DFT results

Compound & Symmetry & Case & Theory & Result \\
\hline
Cu4NiCo(0 1 0) surface & Cm, #8 & d_slab = 4.9 Å & LDA & density of states N(E) averaged over approximately EF ± 0.2 eV 0.859 states/eV per atom; spin polarization near EF -63.35 %; largest local spin magnetic moment μ_spin 1.705 μB \\
Al3Ag4(1 0 0) surface & Immm, #71 & d_slab = 7.6 Å & r²SCAN & density of states N(E) averaged over approximately EF ± 0.2 eV 0.290 states/eV per atom \\